Within r²SCAN with semicore states, an In atom (bonded to 5 O at 2.06 to 2.24 Å) in amorphous InGaZnO4 (cooled at 270 K/ps) (defect-free, quenched sample 8) (remark: such values missed their lab check, which had only other elements; a learned potential made the glass; the sign means little, as η is near 1) is found to have an indium-115 quadrupolar coupling C_Q of 98 MHz.